crystal, case, method, remark, bond cleavage energy at 0 K [eV]
gas-phase dissociation TiCp(NH2)2 → Ti(NH2)2 + Cp, -, B2GP-PLYP-D3(BJ)//ωB97X-D3(BJ), not checked against measurements, 4.35
gas-phase dissociation MoEtCl → MoCl + C2H5, -, B2GP-PLYP-D3(BJ)//ωB97X-D3(BJ), not checked against measurements, 2.53
gas-phase dissociation AlEt → Al + C2H5, -, r2SCAN-D4//ωB97X-D3(BJ), not checked against measurements, 2.48
gas-phase dissociation TiCpMe → TiCp + CH3, -, PBE0-D3(BJ)//ωB97X-D3(BJ), not checked against measurements; a ground state's spin is unsure, 2.91
gas-phase dissociation Hf(NMe2)3(OEt) → Hf(NMe2)2(OEt) + NMe2, -, ωB97M-V//ωB97X-D3(BJ), not checked against measurements, 4.10
gas-phase dissociation BMe2(OtBu) → BMe(OtBu) + CH3, -, r2SCAN-D4//ωB97X-D3(BJ), not checked against measurements, 3.88
the gas-phase dissociation Mo(NH2)4 → Mo(NH2)3 + NH2, -, ωB97M-V//ωB97X-D3(BJ), not checked against measurements, 3.01
gas-phase dissociation MoCl2(NCMe) → MoCl(NCMe) + Cl, NCMe: acetonitrile, r2SCAN-D4//ωB97X-D3(BJ), not checked against measurements; a ground state's spin is unsure, 4.35